Simulation summary

At the HISS+SOC level, InGe2Te3 (Immm, #71) (+1.5% biaxial strain parallel to (001)) shows a calculated band gap of 0.0 eV. According to rSCAN, Mo2Cr2C3 (C2/m) (+1.5% uniaxial strain along [010]) has a N(E) within ~0.2 eV of EF of 0.682 states/eV per atom. At the WC level, AlScY2O6 (C2/m, #12) shows an effective mass of electrons of 0.92 mₑ. According to HSE12, Mn4MgS3Se2 (R3m, #160) (remark: not the ground state) has a cell volume per atom of 24 Å3/atom. At the rVV10 level, C12H14N4O6Cd (P-1, #2) shows an enthalpy of formation of -0.5 eV atom⁻¹. According to LDA, SnZn2Te3 (P-3m1, #164) has an enthalpy of formation of -0.2 eV atom⁻¹. According to PBEsol, ordered Cd0.4Zn0.6Te (I-4m2, #119) has an effective mass of electrons of 0.07 mₑ. According to LDA, Bi3Hg4K (P4/mmm, #123) (-4.5% biaxial strain parallel to (001)) (remark: doubtful) has a N(E) within ~0.2 eV of EF of 0.511 states/eV per atom.